Simulation summary

Task: estimate the PBEsol result for ordered ScIn0.5Ga0.5O3 [P-3m1].
Answer: Debye temperature (elastic) 435.1 K

Q: What does PET-OMAD-S (machine-learned potential) give for Co3IrSi4 [R3]?
A: The Hill-averaged shear modulus GH is 98.76 GPa, the E_Hill is 259.6 GPa, the elastic tensor component C11 is 358.2 GPa, the elastic tensor component C12 is 166.0 GPa, the elastic tensor component C13 is 163.4 GPa and the elastic tensor component C33 is 400.4 GPa.

Q: What does PBEsol give for BaSrSi [F-43m]?
A: The polycrystalline longitudinal sound velocity is 3.414 km/s, the polycrystalline shear wave velocity is 1.879 km/s and the Debye temperature (elastic) is 185.0 K.

Q: What does GFN1-xTB (tight binding) give for B4N3P [Cm] (remark: doubtful)?
A: The electron effective mass m* is 0.98 m₀.

Task: estimate the PBEsol result for Al6As4GaN3 [C2/m].
Answer: bulk modulus B 90 GPa

In the lab, GaAs (F-43m) shows a formation enthalpy of -17 kcal/mol, or -0.369 eV/atom (298 K).
Task: estimate the LDA result for GaAs (gallium arsenide) [P63/mmc].
Answer: heat of formation -0.03 eV/atom

Q: What does PBEsol give for ordered Mg0.25Zn0.75S0.25Te0.25Se0.5 [Pmm2]?
A: The heat of formation is -0.72 eV/atom.

Task: estimate the HSE06 result for Ag2Cs2S4Zr [C222].
Answer: calculated electronic band gap 3.09 eV

Q: What does r²SCAN+rVV10 give for MgPtRhSc [F-43m]?
A: The average Fermi velocity is 4.166 10⁵ m/s.

Q: What does HSE06 give for SnZnZr [P63/mmc]?
A: The heat of formation is -0.28 eV/atom.

Task: estimate the r²SCAN result for CdTe3Zn2 [P31m].
Answer: ρ 5.642 g cm⁻³, mean NN distance 2.675 Å, lattice parameter along the a axis 7.646 Å, lattice parameter c 7.278 Å and avg. NN distance at the Te site (4 neighbors) 2.714 Å

Q: What does TM give for Y6Si3Te2S [C2/m]?
A: The V/N is 25.1 Å3/atom.